Simulation summary

Calculations on ZrSn₂TeSSe₄ (Cm, #8) with rev-vdW-DF2 yield a calculated bandgap energy of 0.0 eV.

With DFT (LDA), we obtain for arsenic replacing nitrogen (As_N) (site 1 of 3) in N₅S₅Cl (C2/c, #15) (1 out of 20) (remark: doubtful: it includes the strain energy of another functional's geometry) a substitution energy of 0.6 eV.

With DFT-HSE06, we obtain for a (1 0 0)-oriented surface of CaInAs (P4/nmm, #129) (12.5 Å thick film) a calculated bandgap energy of 0.0 eV.

Calculations on CrNi3 (P4/mmm) with DFT-PBEsol yield an a of 2.430 Å and a lattice parameter c of 7.099 Å.

With DFT-r2SCAN, we obtain for Pd₅PtCu₄ (P2/m, #10) a calculated bandgap energy of 0.0 eV.

Calculations on a (1 0 0)-oriented surface of Fe₂PdNi (I4/mmm, #139) (5.4 Å thick film) with DFT-PBEsol yield an average nearest-neighbor distance of 2.520 Å, a height difference between the highest and lowest nuclei in the film of 3.710 Å and a separation of the closest pair of atoms of 2.500 Å.

Calculations on neutral antisite hafnium on the ruthenium sublattice (Hf_Ru) in HfRu₂FeC (P4/mmm, #123) (cell size N_atoms = 30) with HISS yield a near-Fermi-level density of states (DOS, window half-width ≈ 0.4 eV) of 0.164 states/eV per atom.

With DFT-PBEsol, we obtain for silver replacing zinc (Ag_Zn) in hexagonal zinc telluride (P6₃mc, #186) (1 out of 18) a substitution energy of 1.2 eV.

Calculations on a (1 1 0)-oriented surface of Ti₂GeSi₃ (Pmm2, #25) (9.0 Å thick film) with DFT-r2SCAN yield a vacuum work function of 3.9 eV.

With DFT (LDA), we obtain for HfZrCTe (P-3m1, #164) a near-Fermi-level density of states (DOS, window half-width ≈ 0.4 eV) of 0.266 states/eV per atom.

With SevenNet-0 (machine-learned potential), we obtain for scandium replacing titanium (Sc_Ti) (site 2 of 2) in Ti₄InC₂P (P-6m2, #187) (1 out of 16) a substitution energy of 0.1 eV.

With DFT-r2SCAN, we obtain for a (10-10)-oriented surface of Zr₆GaBi₂ (P-62m, #189) (13.3 Å thick film) an average nearest-neighbor distance of 2.859 Å, a height difference between the highest and lowest nuclei in the film of 11.38 Å and a separation of the closest pair of atoms of 2.707 Å.